Calculated properties

compound; case; functional; remark; harmonic wavenumber (intensity-weighted mean) [cm-1]
(101)-oriented alpha-cristobalite SiO₂ with 4.9 Q3 Si-OH surface sites per nm²; band of the symmetric C-H stretch of CH3 bonded to Si (3 modes per cell) at the reacting site before the step O-SiMe3* + ZnEt2 → O-ZnEt* + SiMe3Et (earlier: SiMe3(NMe2) binds at O-H and loses NMe2 as HNMe2), cell area 1.6 nm²; rev-vdW-DF2; such values missed their lab check in r2SCAN+rVV10; 2931